rhombohedral Y8BTe4Se3 in R-3m, P_Te (site 1 of 2), 1 in every 8 substituted by r2SCAN+SOC (remark: doubtful: it includes the strain energy of another functional's geometry) → substitutional energy 0.90 eV